Simulation summary

InGaZnO4 (indium gallium zinc oxide) (P2/m), (V_Zn + W_In) complex, Ga and Zn ordered in rows, charge +2, spin 1/2, on the In site with 6 O at a mean 2.19 Å, about C1 symmetry, nucleus: W with 7 O at 1.80 to 2.38 Å, part of the defect, 4.26 Å from the atom with the most spin
functional: DD-PBE0 on HSE06 geometries
remark: transition-metal guests' couplings missed their lab check; not fully relaxed; the isotropic part lacks core polarization
dipolar hyperfine constant T(¹⁸³W) (A∥ = A_iso + 2T): -0.05 MHz

aqueous cleavage of the Ge-O bond of Ge(GeH3)3-OH (a cluster model of germanium) by H2O2 (keeping its O-O bond), 3 further explicit waters, etchant at 1 mol/L, associative path
functional: LC-ωPBE-D3(BJ)/SMD//B3LYP-D4
remark: this method missed its lab check
ΔGRC relative to isolated reactants (T = 25 °C): 19.3 kJ mol⁻¹
Gibbs activation energy ΔG‡ of TS1 measured from the separate reactants (2 H transfers with formation of the Ge-O bond, 25 °C): 105.9 kJ mol⁻¹
free energy ΔG of the reaction intermediate referenced to infinitely separated reactants (adduct, 25 °C): 103.4 kJ mol⁻¹
ΔG(separated reactants → TS2) for Ge–O bond cleavage with 2 transfers of H at 25 °C: 104.3 kJ mol⁻¹
ΔG(separated reactants → product complex) at 25 °C: 18.2 kJ mol⁻¹

methylated amorphous SiO2 with 2.8 Si-CH3/nm² and 1.4 OH/nm² (model of SiOCH), reaction O-H* + RuCpEt(CO)2 → O-RuEt(CO)2* + CpH (RuCpEt(CO)2 = dicarbonyl(cyclopentadienyl)(ethyl)ruthenium), 1.45 nm² cell, gas at 10 Pa
functional: transition-state theory on optB88-vdW//r2SCAN+rVV10
remark: r2SCAN+rVV10 missed its lab check on sticking probabilities; one patch of a glass that a learned potential made; the slab may have a lower form
common logarithm of the net per-site reaction rate in s⁻¹ at 150 °C, competition from other reactions ignored: -7.3
common logarithm of the net per-site reaction rate in s⁻¹ at 250 °C, competition from other reactions ignored: -5.3
common logarithm of the net per-site reaction rate in s⁻¹ at 350 °C, competition from other reactions ignored: -4.0
common logarithm of the net per-site reaction rate in s⁻¹ at 450 °C, competition from other reactions ignored: -3.3

O-vacancy defect near the interface of an amorphous SiO2 film on amorphous InGaZnO4 (model #2), 1.8 Å into the amorphous SiO2 from interface 2, at a site bonded to 1 In + 1 Si
functional: HSE06
remark: one site in one model
net spin polarization N↑ − N↓ in charge state 0: 0.00 μ_B
shortest interatomic distance across the vacant site, Si-In, for charge state q = 0: 2.70 angstrom

delta-molybdenum mononitride (P63mc)
functional: optB88-vdW//rev-vdW-DF2
remark: not checked against measurements
heat of formation: -0.57 eV per atom
lab value: MoN (phase not stated): formation enthalpy = -70 kJ/mol

Ge (germanium), (P_Ge + P_Ge) complex, in its lowest form at each charge
functional: r2SCAN
remark: the pair may not be bound
V_rel (q = +1, EF = VBM): -2.8 Å³
V_rel (q = +1, EF = CBM): 4.6 Å³
rate of change of the formation energy with equibiaxial tensile strain in (001), charge +1, Fermi level at the top of the valence band: 17 meV/%
dE_f/dε for uniaxial stress ∥ [110] (ε > 0 in tension, q = +1, EF = E_VBM, min. over orientations): -28 meV/%
max. dE_f/dε over orientations (uniaxial stress ∥ [110], tensile ε > 0, q = +1, EF = E_VBM): 44 meV/%

CH3C(O)CHC(CH2)O(ads) → CH3C(O)CHCCH2(ads) + O(ads) on Si-terminated PtSi(011) (axes b < a < c)
functional: harmonic transition-state theory on r2SCAN+rVV10//rev-vdW-DF2
remark: the same calculation in rev-vdW-DF2 missed its lab check on barriers
log10 of the forward rate constant in s⁻¹ at 200 °C: -0.6
log10 of the forward rate constant in s⁻¹ at 300 °C: 2.0
log10 of the forward rate constant in s⁻¹ at 400 °C: 3.7

Pca2₁ HfO2 with Y on 12.5% and Nb on 12.5% of the cation sites, stress-free, one quasi-random Hf24Y4Nb4O64 cell, uniform polarization reversal with the polar and spacer layers swapping roles
functional: r2SCAN+rVV10
remark: not checked against measurements
ΔE between final and initial polarization states, E_final − E_initial, with dopants kept on their original sites: -5.9 meV per formula unit
Ps = ΔP/2 along the c axis: 52.9 μC/cm2

aqueous half-reaction [MoO2(OH)2(H2O)] + e⁻ ⇌ [MoO(OH)4]⁻
functional: ωB97M-V/C-PCM//B3LYP-D4 with no outer waters and a literature proton hydration energy
remark: the same calculation in ωB97M-V/SMD missed its lab check
E° vs SHE: 0.12 V

atomic N adsorbed on Al/Ni-terminated NiAl(110) precovered with 10.7 O per nm², 0.94 nm² cell
functional: rev-vdW-DF2
remark: the surface itself rearranges
minimum bond length from adsorbed-species nitrogen to surface nickel: 1.88 angstrom
minimum bond length from adsorbed-species nitrogen to surface aluminum: 1.88 angstrom

splitting of chemisorbed AlHBr2 into adsorbed AlHBr and a bromine adatom on Al-terminated Al3Ti(110)
functional: RPBE//rev-vdW-DF2
remark: this method puts whole depositions too far uphill
reaction energy with each species adsorbed separately: 0.19 eV

interstitial O at the coincidence interface of B20 CoSi(001) with O-terminated α-quartz SiO2(0001), one solute atom per 1.54 nm², matched at 8:7 surface cells, rotated by 0°, SiO2 strained by 2.9% and 1.8%
functional: PBEsol
remark: not checked against measurements; an idealized interface, with no sites tried inside the SiO2; the partner has distorted; the host has moments that may be an artifact; the interface was relaxed in a higher electronic state
energy of the solute at its most stable segregation site minus that at an interstitial site in bulk CoSi: -3.87 eV